{"formula": "C5H5FIN", "sg": "P21/m", "xc": "HSE06+D3", "theoretical minimum direct band gap [eV]": 3.057}
{"formula": "PbSnS2", "sg": "Amm2", "xc": "r²SCAN+rVV10", "theoretical minimum direct band gap [eV]": 1.120}
{"formula": "CO2", "sg": "Cmce", "case": "at 0.5 GPa", "xc": "rVV10", "theoretical minimum direct band gap [eV]": 6.871}
{"formula": "C10H6As4Te4", "sg": "Fmmm", "xc": "HSE06+D3(BJ)", "theoretical minimum direct band gap [eV]": 0.750, "hole eff. mass (directional harmonic avg.) [m0]": 0.717}
{"formula": "chlorogermane (GeH3Cl)", "sg": "Cmc21", "xc": "HSE06+D3", "theoretical minimum direct band gap [eV]": 6.284}
{"formula": "Zr3Se5Te", "sg": "R3", "case": "-1.5% equibiaxial strain in (0001)", "xc": "SCAN", "theoretical minimum direct band gap [eV]": 1.044}
{"formula": "Pb4Sn3Te7", "sg": "R3m", "xc": "SCAN", "theoretical minimum direct band gap [eV]": 0.508}
{"formula": "PbHgSSe", "sg": "P3m1", "xc": "GW (G₀W₀@HSE06)", "theoretical minimum direct band gap [eV]": 1.558}
{"formula": "Ga4Al2PSb5", "sg": "P3m1", "xc": "r2SCAN", "theoretical minimum direct band gap [eV]": 0.181}
{"formula": "CuZnHgBSe4", "sg": "I-4", "case": "uniaxial strain ε = -0.5% along [100]", "xc": "PBEsol", "theoretical minimum direct band gap [eV]": 0.307}
{"formula": "K4CuAgSbBi", "sg": "Cm", "case": "uniaxial strain ε = +1.5% along [001]", "xc": "AM05", "theoretical minimum direct band gap [eV]": 1.117}
{"formula": "GaBN2", "sg": "P3m1", "xc": "HSE06", "theoretical minimum direct band gap [eV]": 4.778, "hole eff. mass (directional harmonic avg.) [m0]": 0.692}